First-principles data

Compound & Space group & Case & Method & Calculated band gap [eV] & experiment \\
\hline
rhombohedral magnesium metastannate & #161 & at a pressure of 5 GPa & HSE06@PBE & 4.34 & MgSnO3 (phase not stated): optical gap = 3.38 eV (film, direct allowed, spray-deposited from 1:1 Mg:Sn solution, annealed at 500 C, Tauc plot) \\